Computed values

Formula, System, Theory, Remark, Result
bare C54-TiSi2(001), "surface Ti atom (bonded to 7 Si, and to O and C of the adsorbate; 0.1 Å above the adsorbate-free surface's top heavy atom) beside intact adsorbed CoCp(CO)2, coverage 0.64 per nm²", r2SCAN on r2SCAN+rVV10 geometries, "the thin slab distorts; the surface is metastable, as it has a lower form; at best metastable, as a reacted form is lower; a bond of the surface opens", "initial-state Bader charge of Ti (no core hole) 1.36 e; Bader charge on Ti in the core-hole state, including the charge of the hole 0.96 e"
clean TiN(100), "surface Ti atom (bonded to 5 N, and to C of the adsorbate; 0.1 Å below the adsorbate-free surface's top heavy atom) beside intact adsorbed GaMe3, adsorbed at an areal density of 0.86/nm²", r2SCAN on r2SCAN+rVV10 geometries, -, "initial-state Bader charge of Ti (no core hole) 1.82 e; Bader charge on Ti in the core-hole state, including the charge of the hole 1.44 e"
"bare, unpassivated (101) surface of the anatase polymorph of TiO₂", "surface Ti atom (bonded to 5 O, and to O of the adsorbate; 0.7 Å below the adsorbate-free surface's top heavy atom; one of 2 alike) beside reacted hexafluoroacetylacetone (enol) (split into C5HF6O2 (on Ti) and H (on O)), adsorbed at an areal density of 0.86/nm²", r2SCAN on r2SCAN+rVV10 geometries, other products may be lower, initial-state Bader charge of Ti (no core hole) 2.32 e
TiN(001)–amorphous HfO₂–TiN(001) junction, Ti atom (bonded to 5 N at 2.07 to 2.16 Å and 1 O at 2.11 Å; in the electrode's outer plane) in a stack, r²SCAN, "one small model of the interface; the stack has a lower, rebuilt form", ground-state atoms-in-molecules (AIM) charge on Ti 1.94 e